DFT results

- BaEuInNbO6 (F-43m): DFT-r2SCAN μ_Eu 6.87 μ_B
- EuZn2Sn2 (P4/nmm): DFT-r2SCAN DOS at EF 0.20 per eV per atom
- LiBiSn2Se4 (P2/m): r2SCAN+rVV10 per-atom electron population of the occupied Se(4p) states 4.6, EF-referenced center of mass of the occupied Se 4p partial DOS -3.09 eV
- La3Sc4Ga4 (Immm): DFT-r2SCAN μ_Sc 0.26 μ_B
- Ba2YReO6 (Fm-3m): DFT-r2SCAN total magnetic moment per atom 0.2 μB/atom
- V10Ge6C (P-31m): DFT-r2SCAN V-3d N(EF) per eV per V atom 1.09, Ge-4s N(EF) per eV per Ge atom 0.005, Ge-4p N(EF) per eV per Ge atom 0.071, C-2p N(EF) per eV per C atom 0.032
- SrYb2O4 (Pnma): DFT-r2SCAN ΔEf -3.3 eV per atom
- La3PtNTe (P2_1/m): r2SCAN+rVV10 elastic stiffness C46 -0.3 GPa
- ScHf3Pt2 (Pmc2_1): DFT-r2SCAN shortest Hf–Pt distance 2.66 angstrom, shortest Sc–Pt distance 2.72 angstrom
- ScNiPtCu (Pmmm): DFT-r2SCAN (remark: metallic, and in good metals electrons carry most of the heat) electronic heat conductivity λe at 300 K by the Wiedemann–Franz–Lorenz law 48 W/m·K, bulk/shear modulus ratio 2.41, compressional wave velocity 4.91 km/s, transverse wave speed cT 2.54 km/s, Debye-averaged speed of sound 2.84 km/s, Debye temperature (ΘD) 352 K, κph,min 0.96 W/m·K
- La2RuAl3 (P6_3/mmc): DFT-r2SCAN per-atom electron population of the occupied La(5d) states 2.3, EF-referenced center of mass of the occupied La 5d partial DOS -2.23 eV, per-atom electron population of the occupied La(4f) states 0.2, EF-referenced center of mass of the occupied La 4f partial DOS -1.36 eV, per-atom electron population of the occupied Ru(4d) states 7.4, EF-referenced center of mass of the occupied Ru 4d partial DOS -1.89 eV
- Li2BeI4 (I-42m): r2SCAN shifted to the HSE06 gap + SOC refractive index perpendicular to the c axis at 589 nm 1.92, n (E ∥ c, λ = 589 nm) 1.91